Simulation summary

crystal, space group, method, remark, enthalpy of mixing ΔH_mix from the P63/mmc end members Na3Sb and K3Sb [meV/atom]
hexagonal K2NaSb, P6_3mc, rev-vdW-DF2, doubtful: it includes the strain energy of another functional's geometry, 34.66